{"formula": "cyclo[CCHCHCHCHCH](a) → CHCHCHCHCHC(a) step on a RuAl(110) slab with mixed Al–Ru termination", "xc": "optB88-vdW//rev-vdW-DF2", "remark": "the same calculation in rev-vdW-DF2 missed its lab check", "activation barrier from the adsorbed reactant [eV]": 0.60}
{"formula": "amorphous InZnO_x (In/Zn = 1/2)", "case": "O atom (of a hydroxyl; neighbours Zn at 1.99 Å (which has 4 O), Zn at 2.00 Å (4 O), Zn at 2.15 Å (4 O); H at 0.987 Å; 0.99 Å from the defect) at interstitial H (charge +1; as a hydroxyl; nearest metals Zn at 2.3 Å, Zn at 2.5 Å, Zn at 2.5 Å, In at 2.6 Å and Zn at 2.7 Å), broadening of 1 eV, energy axis shifted so the ZnO peak matches experiment", "xc": "LAK with a full core hole on r2SCAN geometries", "remark": "not checked against measurements; a learned potential made the glass", "peak cross-section of the O K-edge absorption (1st of 4 peaks) [Mb]": 1.00, "peak cross-section of the O K-edge absorption (2nd of 4 peaks) [Mb]": 1.12, "peak cross-section of the O K-edge absorption (3rd of 4 peaks) [Mb]": 0.50, "peak cross-section of the O K-edge absorption (4th of 4 peaks) [Mb]": 0.47}
{"formula": "otherwise clean GaP(001)-2×4 with mixed dimers", "case": "reaction PH3(g) + Cl* → PH2* + HCl(g) (exchange with a surface group; the molecule's H atom bonds to the surface group's Cl atom, and the rest of the molecule stays on the surface) at a surface Ga atom, a neighbouring P bears H, 2.36 nm² cell", "xc": "r2SCAN+rVV10", "remark": "so low a frequency is only rough", "lower bound on the transition state's imaginary frequency [cm-1]": 50}
{"formula": "the reaction Ru(cyclo[C(C(CH3)2)CHCHC(CH3)CHCH])(chd)* → Ru(chd)* + cyclo[C(C(CH3)2)CHCHC(CH3)CHCH]* on Ru(10-11)", "case": "chd: 1,3-cyclohexadiene", "xc": "harmonic transition-state theory on RPBE//rev-vdW-DF2", "remark": "an adsorbate's ring lies on the surface, and has nearly left its metal; the saddle has no imaginary mode on a rigid slab; the barrier may be too low, as DFT didn't follow the whole path", "log10 of the forward rate constant in s⁻¹ (200 °C)": 7.1, "log10 of the forward rate constant in s⁻¹ (300 °C)": 8.1, "log10 of the forward rate constant in s⁻¹ (400 °C)": 8.8, "log10 of the backward rate constant in s⁻¹ (300 °C, per site at unit coverages)": 0.8}
{"formula": "am-Ga₂O₃", "case": "O atom (bonded to 3 Ga; 3.65 Å from the defect) at an O vacancy holding one H (charge -1; as H on metal; the missing O was bonded to 3 Ga; nearest metals Ga at 1.6 Å, Ga at 1.9 Å, Ga at 2.1 Å, Ga at 3.2 Å and Ga at 3.4 Å)", "xc": "r2SCAN", "remark": "such values missed their lab check; a learned potential made the glass; metals trap two of the electrons", "quadrupole coupling C_Q of ¹⁷O [MHz]": 5.58, "field-gradient asymmetry η": 0.30}
{"formula": "tantalum disilicide", "sg": "P6₂22, #180", "case": "Nb solute, rich limits from the elemental reference phases or the onset of spontaneous vacancy formation, neglecting secondary compound phases", "xc": "RPBE on r2SCAN geometries", "remark": "the same calculation in r2SCAN missed its lab check; this route is in doubt", "equilibrium activation energy of diffusion by Ta vacancies, from its most stable site (Ta-rich) [eV]": 8.27, "equilibrium activation energy of diffusion by Ta vacancies, from its most stable site (Si-rich) [eV]": 6.94}
{"formula": "zinc-blende GeSi", "case": "substitutional Fe impurity at the Si site, ordered model, q = -2, spin moment 4 μ_B, without phonon-carrier scattering, n_def = 1×10²⁰ cm⁻³", "xc": "HSE06 (partly with r2SCAN force constants) + T-matrix and Boltzmann transport", "remark": "the same calculation in r2SCAN missed its lab check on dopants that give free carriers; leaves out scattering by the defect's spin or reorientation; the real, disordered material conducts heat much less well", "lattice thermal conductivity at 300 K (with only the defect's mass change) [W/(m K)]": 112, "lattice thermal conductivity at 300 K (with only the defect's force-constant change) [W/(m K)]": 49.2}
{"formula": "one Zn atom on free-standing monolayer 1H-MoTe2 with one Mo vacancy", "xc": "r2SCAN+rVV10", "remark": "not checked against measurements; a trap on the path costs more to leave", "barrier to pass through the sheet from where it lands [eV]": 0.41}
{"formula": "Ta2Si", "sg": "I4/mcm", "case": "free-standing 1.6 nm thick (110) film, 15 atomic layers, both faces Ta-terminated and cut 0.75 Å above the next Si layer, 300 K, current along [1-1-1]", "xc": "PBEsol + non-self-consistent spin-orbit coupling on rescaled r2SCAN geometries", "remark": "not checked against measurements", "ballistic conductance per width (Fermi level shifted by -0.2 eV) [G₀/nm]": 9.17, "ballistic conductance per width (Fermi level shifted by -0.1 eV) [G₀/nm]": 9.19, "ballistic conductance per width (Fermi level shifted by +0.1 eV) [G₀/nm]": 7.75, "ballistic conductance per width (Fermi level shifted by +0.2 eV) [G₀/nm]": 5.83}
{"formula": "Mo occupying Al sites at the (211) twin boundary of θ-CuAl₂", "case": "0.74 nm² per solute atom", "xc": "PBEsol", "remark": "not checked against measurements", "segregation energy from a substitutional site in bulk CuAl2 (negative if bound) (most stable site) [eV]": -0.87}
{"formula": "reaction Hf(N(CH3)2)3(Cp)* → Hf(N(CH3)2)2(Cp)* + N(CH3)2* on Si-terminated HfSi(210) (axes b < c < a)", "xc": "harmonic transition-state theory on RPBE//rev-vdW-DF2", "remark": "DFT didn't follow the whole path", "log10 of the backward rate constant in s⁻¹ (300 °C, per site at unit coverages)": -3.4, "log10 of the reaction probability per collision from the gas (300 °C)": -19.9}
{"formula": "an O vacancy near the interface of SiO2 on the polar faces of Al0.25Ga0.75N", "case": "1.1 Å into the amorphous SiO2 from interface 2, the N face, (000-1), of Al0.25Ga0.75N against SiO2, total charge 0, reaction: Si-Si + H2O → Si-OH + H-Si", "xc": "r2SCAN + transition-state theory with a kT/h prefactor", "remark": "one path at one site in one model; the bonds that change differ from those named; an end point may not be fully relaxed; more than one step, with one saddle converged; the reactants have a lower arrangement; not checked against measurements", "log10 of the zero-point-corrected forward rate per second (at 125 °C)": -7.8, "log10 of the zero-point-corrected forward rate per second (at 400 °C)": 0.9}
{"formula": "t-PbZr₀.₅Ti₀.₅O₃(001) (space group P4mm) between Ni-terminated NiAl(001) electrodes in short circuit", "case": "17 cation planes thick, ending in (Zr,Ti)O2, ordered alloy, CsCl-type NiAl strained to fit the film, abrupt single-domain model, at the interface that the polarization points toward", "xc": "r2SCAN+rVV10", "remark": "not checked against measurements", "distance from the film's outermost cations to the electrode's first plane [Å]": 1.75, "buckling of the electrode's first plane [Å]": 0.00, "Bader charge of the nearer half of the electrode [e/nm²]": -0.64, "mean Bader charge of the film's outermost O [e]": -1.25, "greatest height of the film's O beyond its outermost cations [Å]": -0.26}
{"formula": "amorphous multicomponent oxide with In, Ga and Zn cations in a mole ratio of 2:1:1", "case": "H atom (of a hydroxyl; nearest O at 0.983 and 2.06 Å; its O has Zn at 2.00 Å (which has 4 O), In at 2.26 Å (5 O), In at 2.40 Å (5 O)) at interstitial H (charge +1; as a hydroxyl; nearest metals Zn at 2.6 Å, In at 2.7 Å, In at 3.0 Å, In at 3.0 Å and In at 3.0 Å)", "xc": "LAK on r2SCAN geometries", "remark": "such values missed their lab check, which had only other elements; a learned potential made the glass; includes a lasting rearrangement of the glass", "quadrupole coupling C_Q of ²H [MHz]": 0.244, "field-gradient asymmetry η": 0.05}
{"formula": "Si(111) with one CH₃ on each top-layer Si atom", "case": "one impact of a neutral 25 eV Ar atom, θ = 0°, aim point 0.1 Å from the topmost Si atom, impact parameters 0.96 Å to H at 2.3 Å above the top and 0.99 Å to H at 2.3 Å above the top, T = 0 K, depth positive below the host's topmost atom and negative above", "xc": "r2SCAN molecular dynamics", "remark": "one trajectory, not a mean", "gain in potential energy (at 1.2 fs) [eV]": -0.01, "gain in potential energy (at 7.1 fs) [eV]": 0.25, "gain in potential energy (at 13.1 fs) [eV]": 2.43, "gain in potential energy (at 19.8 fs) [eV]": 8.32, "gain in potential energy (at 31.5 fs) [eV]": 11.26, "gain in potential energy (at 72.1 fs) [eV]": 10.85}
{"formula": "amorphous multicomponent oxide with In, Ga and Zn cations in a mole ratio of 5:1:3", "case": "In atom (bonded to 5 O at 2.05 to 2.29 Å), pristine, quenched model 6", "xc": "r2SCAN", "remark": "such values missed their lab check, which had only other elements; a learned potential made the glass", "quadrupole coupling C_Q of ¹¹⁵In [MHz]": 356, "field-gradient asymmetry η": 0.78}